According to r2SCAN+rVV10+SOC, Ba3 Ge3 Pb2 Sn1 Sr3 (space group #5) (remark: doubtful: it includes the strain energy of another functional's geometry) has a mixing energy relative to BaSrSnGe and BaSrPbGe in the Amm2 structure of 0.165 meV per atom.